Calculated properties

formula & space group & method & formation energy [eV/atom] \\
\hline
monoclinic RbNiO$_2$ & C2/m, no. 12 & r2SCAN+U & -1.23 \\